DFT results

At the r2SCAN+rVV10 level, C5H4N4O in C2/c, No. 15 shows an electron occupation of the 2p subshell per nitrogen atom of 3.2 and an occupied N 2p band center relative to the valence band maximum of -4.55 eV.